compound; method; remark; result
isolated Ru adatom on two pseudomorphic Cu layers grown on Ru(0001); transition-state theory on RPBE; "not checked against measurements; the adatom is metastable, as it's lower once it enters or rearranges the surface; the added element's arrangement is assumed; the prefactor is assumed, and may be tenfold off"; "k_ex per path, adatom ↔ surface atom (T = 25 °C) 6.7e+06 s⁻¹; k_ex per path, adatom ↔ surface atom (T = 100 °C) 1.3e+08 s⁻¹; k_ex per path, adatom ↔ surface atom (T = 250 °C) 4.3e+09 s⁻¹; k_ex per path, adatom ↔ surface atom (T = 400 °C) 3.2e+10 s⁻¹"
isolated Mo adatom on Ta(110) whose top layer contains Sn at a fraction of 1/4; transition-state theory on PBEsol with r2SCAN+rVV10's prefactor; "not checked against measurements; the added element's arrangement is assumed; the prefactor is assumed, and may be tenfold off"; "k_ex per path, adatom ↔ surface atom (T = 25 °C) 0.0023 s⁻¹; k_ex per path, adatom ↔ surface atom (T = 100 °C) 3.1 s⁻¹; k_ex per path, adatom ↔ surface atom (T = 250 °C) 11000 s⁻¹; k_ex per path, adatom ↔ surface atom (T = 400 °C) 1.1e+06 s⁻¹"
single Mo atom adsorbed on Mg(0001); transition-state theory on PBEsol with r2SCAN+rVV10's prefactor; "the same calculation in r2SCAN+rVV10 missed its lab check on barriers; the prefactor is assumed, and may be tenfold off; only a scale, as the barrier is under 3 kT"; k_ex per path, adatom ↔ surface atom (T = 400 °C) 7.7e+10 s⁻¹
isolated W adatom on Mo(110) whose top layer contains Sn at a fraction of 1/4; transition-state theory on PBEsol with r2SCAN+rVV10's prefactor; "not checked against measurements; the added element's arrangement is assumed; the prefactor is assumed, and may be tenfold off"; "k_ex per path, adatom ↔ surface atom (T = 25 °C) 6.9e-25 s⁻¹; k_ex per path, adatom ↔ surface atom (T = 100 °C) 1.5e-17 s⁻¹; k_ex per path, adatom ↔ surface atom (T = 250 °C) 3.4e-09 s⁻¹; k_ex per path, adatom ↔ surface atom (T = 400 °C) 0.00015 s⁻¹"
isolated Ru adatom on Cu(111) whose top layer contains In at a fraction of 1/4; transition-state theory on RPBE with r2SCAN+rVV10's prefactor; "not checked against measurements; functionals disagree on its spin; the added element's arrangement is assumed; the prefactor is assumed, and may be tenfold off"; "k_ex per path, adatom ↔ surface atom (T = 25 °C) 1.0 s⁻¹; k_ex per path, adatom ↔ surface atom (T = 100 °C) 320 s⁻¹; k_ex per path, adatom ↔ surface atom (T = 250 °C) 220000 s⁻¹; k_ex per path, adatom ↔ surface atom (T = 400 °C) 8.1e+06 s⁻¹"
isolated Cu adatom on W(110) whose top layer contains Au at a fraction of 1/4; transition-state theory on PBEsol with r2SCAN+rVV10's prefactor; "not checked against measurements; the added element's arrangement is assumed; the prefactor is assumed, and may be tenfold off"; "k_ex per path, adatom ↔ surface atom (T = 25 °C) 2200 s⁻¹; k_ex per path, adatom ↔ surface atom (T = 100 °C) 140000 s⁻¹; k_ex per path, adatom ↔ surface atom (T = 250 °C) 1.6e+07 s⁻¹; k_ex per path, adatom ↔ surface atom (T = 400 °C) 2.2e+08 s⁻¹"
Al self-adatom on Al(111) with 25 at.% Ta in the outermost layer; transition-state theory on r2SCAN+rVV10; "not checked against measurements; the added element's arrangement is assumed; the prefactor is assumed, and may be tenfold off"; "k_ex per path, adatom ↔ surface atom (T = 25 °C) 1100 s⁻¹; k_ex per path, adatom ↔ surface atom (T = 100 °C) 81000 s⁻¹; k_ex per path, adatom ↔ surface atom (T = 250 °C) 1e+07 s⁻¹; k_ex per path, adatom ↔ surface atom (T = 400 °C) 1.6e+08 s⁻¹"
single Mo atom adsorbed on Zr(0001); transition-state theory on RPBE with PBEsol's prefactor; "the same calculation in r2SCAN+rVV10 missed its lab check on barriers; the program warned about an electronic state; functionals disagree on its spin; the slab's magnetism may be an artefact; the prefactor is assumed, and may be tenfold off"; "k_ex per path, adatom ↔ surface atom (T = 25 °C) 7100 s⁻¹; k_ex per path, adatom ↔ surface atom (T = 100 °C) 360000 s⁻¹; k_ex per path, adatom ↔ surface atom (T = 250 °C) 3.2e+07 s⁻¹; k_ex per path, adatom ↔ surface atom (T = 400 °C) 3.8e+08 s⁻¹"
Ir self-adatom on Ir(111) with 25 at.% Cu in the outermost layer; transition-state theory on r2SCAN+rVV10; "not checked against measurements; the added element's arrangement is assumed; the prefactor is assumed, and may be tenfold off"; "k_ex per path, adatom ↔ surface atom (T = 25 °C) 5.3e-11 s⁻¹; k_ex per path, adatom ↔ surface atom (T = 100 °C) 2e-06 s⁻¹; k_ex per path, adatom ↔ surface atom (T = 250 °C) 0.32 s⁻¹; k_ex per path, adatom ↔ surface atom (T = 400 °C) 240 s⁻¹"
Rh self-adatom on Rh(111) with 25 at.% Ge in the outermost layer; transition-state theory on RPBE with PBEsol's prefactor; "not checked against measurements; the added element's arrangement is assumed; the prefactor is assumed, and may be tenfold off"; "k_ex per path, adatom ↔ surface atom (T = 25 °C) 8.2e-05 s⁻¹; k_ex per path, adatom ↔ surface atom (T = 100 °C) 0.18 s⁻¹; k_ex per path, adatom ↔ surface atom (T = 250 °C) 1100 s⁻¹; k_ex per path, adatom ↔ surface atom (T = 400 °C) 140000 s⁻¹"
single Ru atom adsorbed on Ag(100); transition-state theory on r2SCAN+rVV10; "this method missed its lab check on barriers; the prefactor is assumed, and may be tenfold off"; "k_ex per path, adatom ↔ surface atom (T = 25 °C) 11000 s⁻¹; k_ex per path, adatom ↔ surface atom (T = 100 °C) 580000 s⁻¹; k_ex per path, adatom ↔ surface atom (T = 250 °C) 5.3e+07 s⁻¹; k_ex per path, adatom ↔ surface atom (T = 400 °C) 6.6e+08 s⁻¹"